DFT results

compound  system  functional  remark  +4/+3 trap level above the valence band edge of amorphous HfO₂ [eV]
near-interfacial V_O defect with one N atom added, a-HfO₂ on a-SiO₂  2.0 Å into the a-HfO₂ from interface 1  TASK  one site in one model; the passivant doesn't stay bonded at the defect; a nearby site is lower; a lower state of another sort isn't counted; includes a wider rearrangement of the stack; the same calculation in HSE06 missed its lab check  1.01